crystal, symmetry, system, theory, "distance from the Al atom to its nearest neighbour, Se (charge +1) [Å]", displacement of the Al atom from the lattice site (charge +1) [Å]
ordered Mg0.25Zn0.75Se, #215, "Al substitutional on Zn (Al_Zn), an ordered alloy", DD-RSH-CAM, 2.39, 0.00